Calculations on Ho5Bi3 (Pnma) with r2SCAN+rVV10 yield a net spin magnetisation M_spin of the non-4f electrons with SOC of 0.30 μB per formula unit.